First-principles data

Crystal & Functional & Remark & Jump rate per path along the easiest diffusion direction at 25 °C [s⁻¹] & Jump rate per path along the easiest diffusion direction at 100 °C [s⁻¹] \\
\hline
copper adatom on ruthenium (0001) & transition-state theory on r²SCAN+rVV10 & this method missed its lab check on barriers; the program warned about an electronic state & 1.5e+10 & 4.1e+10 \\